Computed values

cesium arsenide [No. 185]; DFT-HSE06; calculated largest spacing between adjacent energy levels near the Fermi level 0.509 eV; calculated E_gap (HOMO-LUMO) 0.509 eV
VAl₂Cl₈ [No. 15], neutral aluminum vacancy, calculated in a cell of 44 atoms; HSE06+D3(BJ) (remark: doubtful); calculated largest spacing between adjacent energy levels near the Fermi level 1.631 eV
Sn₃Ge₈Si₃ [No. 8]; optB88-vdW; N(E) within ~0.4 eV of E_F 0.082 states/eV per atom
HfZrNb2Si2 [I4mm], (100) surface, 3.8 Å film; PET-OMAD-S (machine-learned potential); surface energy per unit area 2.29 J/m^2
MgCd₂SSe₂ [No. 156], (112̄0) surface plane, film 3.9 angstroms in thickness; PET-OMat-S (machine-learned potential); surface energy per unit area 0.18 J/m^2
LaAuN [No. 129], (1 0 0) surface plane, film 5.5 angstroms in thickness; DFT-HSE06; calculated band gap 0.00 eV
ordered MoSe₀.₅Te₁.₅ [No. 6]; SG4; N(E) within ~0.2 eV of E_F 0.317 states/eV per atom
AuCu3-type UPb₃ [No. 221], cadmium incorporated on the lead sublattice, 1 in every 24 substituted; DFT-HSE06 (remark: not the ground state); N(E) within ~0.4 eV of E_F 0.474 states/eV per atom; spin polarization ratio near the Fermi energy 9.27 %; total spin moment m_s of the cell 23.42 μB; largest on-site spin moment 2.724 μB
AuAg3In8 [Pm-3m], (111) surface, 7.6 Å film; DFT-PBEsol; electron work function 4.00 eV
SrZr₂Pt₂ [No. 139], neutral zirconium self-interstitial, 25-atom supercell, elemental reference states; r2SCAN+D3(BJ)+SOC (remark: doubtful: it includes the strain energy of another functional's geometry); formation energy E_f 2.41 eV
HMnNiO₃ [No. 36]; GAM; largest on-site spin moment 3.748 μB
Cu₁₂AlSn₃ [No. 187]; DFT-r2SCAN; average volume per atom 13.6 Å³/atom